DFT results

The (010) face of Ga₂Al₂PSb₃ [Cm, No. 8] (8.4 Å thick) was studied in HSE06, where its CBM depth below vacuum equals 3.89 eV.
A two-dimensional structure of ZrSnS₄ (zirconium tin sulfide) [C2/c, No. 15] (1-layer-thick film) was studied in rev-vdW-DF2, where its CBM depth below vacuum equals 5.90 eV.
Within PBEsol, the (100) face of AgZnVO₄ (silver zinc vanadium oxide) [I4̄, No. 82] (10.1 Å thick) is found to have an IP of 6.89 eV.
Within HSE06, silicon-site beryllium in Zn₂SiO₄-II (1-in-6 replacement) is found to have a substitution energy of 6.67 eV.
Within r2SCAN+SOC, a neutral hafnium vacancy in HfZrAsP [P6̄m2, No. 187] (32 atoms/cell) is found to have a DOS near EF (about ±0.4 eV) of 0.350 states/eV per atom.
Within r2SCAN, Ag₄Cl₂IBr [I4̄, No. 82] is found to have an electron band mass of 0.26 m_e.
Mercury-site aluminum in BeHg₃Te₄ (beryllium mercury telluride) [P4̄3m, No. 215] (1-in-12 replacement) was studied in r2SCAN (remark: doubtful: two programs disagree under PBEsol), where its substitution energy equals -0.35 eV.
The (001) face of Cr₂Rh₅ intermetallic [C2/c, No. 15] (10.1 Å thick) was studied in PBEsol, where its surface energy σ equals 2.96 J m-2.
Within r2SCAN+rVV10, a neutral Rh-on-Sn antisite in YRh5SnP2 [P4/mmm] (36-atom cell) is found to have a DOS near EF (about ±0.4 eV) of 0.602 states/eV per atom.
Neutral interstitial barium in Ba₂Ga₃Al intermetallic [Fmmm, No. 69] (24 atoms/cell) was studied in r2SCAN, where its displacement d_max of the most displaced host atom equals 1.572 Å.
Within r2SCAN+rVV10, the (110) face of MnRuIrGe (manganese ruthenium iridium germanide) [F4̄3m, No. 216] (6.3 Å thick) is found to have a DOS near EF (about ±0.2 eV) of 0.747 states/eV per atom, a spin polarization near the Fermi level of 1.67 % and a max. atomic spin moment ms of 4.031 μ_B.
Within r2SCAN, the (001) face of YbB₁₂ (ytterbium boride) [Fm3̄m, No. 225] (3.7 Å thick) (remark: doubtful) is found to have a work function of 6.01 eV. Measurements on YbB12 (phase not stated) find a work function of 4.2 eV (compact sample, effective value at 1900 K, thermionic emission).
Within SevenNet-0 (machine-learned potential), Hf₅ZrVN₇ (hafnium zirconium vanadium nitride) [R3m, No. 160] (remark: not the ground state) is found to have an elastic modulus C44 of 92.35 GPa and a Poisson's ratio (Hill) of 0.369.
Within HSE06, Ca substituting for Sr in SrY2O4 [Cmcm] (1 in 4) (remark: doubtful: it includes the strain energy of another functional's geometry) is found to have a substitution energy of -0.08 eV.
A (110) film of CaPtZn3 (about 10 Å thick ({112} on the underlying tetragonal axes), with Li for the outermost Ca) was studied in HSE06, where its calculated energy band gap equals 0.00 eV.
Within rVV10, Ge₂SbS₃ [P1̄, No. 2] is found to have a DOS near EF (about ±0.4 eV) of 0.208 states/eV per atom.